DFT results

Calculations on VGaO₄ [Pnc2, orthorhombic] with r²SCAN yield a hole conductivity effective mass (directional harmonic mean) of 2.412 m_e, a GH of 71.02 GPa, an isotropic Young's modulus in the Voigt–Reuss–Hill (VRH) scheme of 190.5 GPa, a Poisson's ratio from the Hill-averaged bulk and shear moduli of 0.341 and a vL (polycrystal) of 7.498 km/s.

With r²SCAN, we obtain for Al₃GaP₂Sb₂ [Amm2, orthorhombic] a hole conductivity effective mass (directional harmonic mean) of 0.234 m_e.

Calculations on PbIn2SnO6 [R-3] (at 1.5 GPa) with HSE (remark: doubtful) yield a hole conductivity effective mass (directional harmonic mean) of 1.455 m_e.

Calculations on PTeF₃ [Pmn2₁, orthorhombic] (at 8 GPa) with r2SCAN+D3(BJ) yield a hole conductivity effective mass (directional harmonic mean) of 0.716 m_e.

Calculations on double perovskite NbLa₂LiO₆ with r2SCAN+D3(BJ) (remark: doubtful) yield a hole conductivity effective mass (directional harmonic mean) of 2.403 m_e.

With LDA, we obtain for NbTlBa₂O₆ [R-3, rhombohedral] (uniaxial [0001] strain of +1.6%) (remark: doubtful) a hole conductivity effective mass (directional harmonic mean) of 0.692 m_e.

With r2SCAN-L, we obtain for CdB2O4 [Cccm] (remark: doubtful) a hole conductivity effective mass (directional harmonic mean) of 1.845 m_e.

With TASK, we obtain for SnNaAs [P6₃mc, hexagonal] a hole conductivity effective mass (directional harmonic mean) of 0.435 m_e.

With GGA-PBEsol, we obtain for K2CdSnI6 [R3] (-2% biaxial strain in the (0001) plane) a hole conductivity effective mass (directional harmonic mean) of 0.617 m_e, a strain energy of 2.807 meV/atom and an average in-plane stress (tensile positive) of -0.521 GPa.

Calculations on AuRbCs₄O₂Te [P4/mmm, tetragonal] (same cell size and shape as Cs₄RbAuO₂Se) with HSE (remark: doubtful) yield a hole conductivity effective mass (directional harmonic mean) of 1.709 m_e.

With rVV10, we obtain for C₁₈H₈B₂N₄O₄ [P-1, triclinic] (at 2 GPa) (remark: doubtful) a hole conductivity effective mass (directional harmonic mean) of 0.937 m_e.

With r2SCAN+SOC, we obtain for ZrAu₃NaTe₄ [P-42m, tetragonal] ((100)-plane biaxial strain: -3.6%, cell clamped out of plane) (remark: doubtful) a hole conductivity effective mass (directional harmonic mean) of 0.860 m_e.

Calculations on La₃Ag₄SbO₄S₄ [I4mm, tetragonal] with r²SCAN yield a hole conductivity effective mass (directional harmonic mean) of 1.130 m_e.

With r²SCAN, we obtain for LuScLa₂O₆ [Pm, monoclinic] (same cell size and shape as La₂YLuO₆) (remark: doubtful) a hole conductivity effective mass (directional harmonic mean) of 3.154 m_e.

Calculations on alpha-V₂Zn₂O₇ (at 1.5 GPa) with r²SCAN yield a hole conductivity effective mass (directional harmonic mean) of 1.981 m_e.

With r²SCAN, we obtain for ZrYSbO₆ [P-31c, trigonal] (remark: doubtful) a hole conductivity effective mass (directional harmonic mean) of 1.943 m_e.

Calculations on Li₄HF₃ [Pm-3m, cubic] with WC yield a hole conductivity effective mass (directional harmonic mean) of 2.109 m_e, a GH of 51.46 GPa, an isotropic Young's modulus in the Voigt–Reuss–Hill (VRH) scheme of 120.9 GPa, an elastic stiffness coefficient c11 of 117.8 GPa and an elastic stiffness coefficient c12 of 34.04 GPa.

Calculations on Sc₂In₃N₅ [C2/m, monoclinic] (uniaxial [001] strain of +1%) with AK13 yield a hole conductivity effective mass (directional harmonic mean) of 0.528 m_e.

With vdW-DF-C09, we obtain for double perovskite TaLa₂LiO₆ (remark: doubtful) a hole conductivity effective mass (directional harmonic mean) of 2.357 m_e.

Calculations on Li3SbSSe3 [R3m] with LDA yield a hole conductivity effective mass (directional harmonic mean) of 1.343 m_e.

With HISS, we obtain for C₁₀H₁₀Br₄N₂Pt [C2/m, monoclinic] (remark: doubtful) a hole conductivity effective mass (directional harmonic mean) of 2.643 m_e.

Calculations on Zn₃Cd₂Mg₃O₈ [Cm, monoclinic] with r²SCAN yield a hole conductivity effective mass (directional harmonic mean) of 1.039 m_e.

With r²SCAN, we obtain for K₄Au₂PBi [Amm2, orthorhombic] (uniaxial [100] strain of +2%) (remark: doubtful) a hole conductivity effective mass (directional harmonic mean) of 1.283 m_e.

With r2SCAN+D3(BJ), we obtain for CBr3F3Si [C2/m] (on the lattice of CCl3F3Si) a hole conductivity effective mass (directional harmonic mean) of 1.526 m_e.